[Co(C5H7O2)(H2O)4]2+ (solvent: water) (octahedral, singlet, ligand bound by 2 carbonyl O; ligand, in any protonation state: acetylacetonate) was studied in B3LYP-D4/C-PCM with 12 explicit outer waters, where its mean bond length from Co to the ligand's carbonyl O equals 1.874 Å, its Co–water bond distance (avg.) equals 1.931 Å, its number of H-bonds donated to outer-shell waters equals 8 and its number of hydrogen bonds accepted from outer-sphere water molecules equals 1.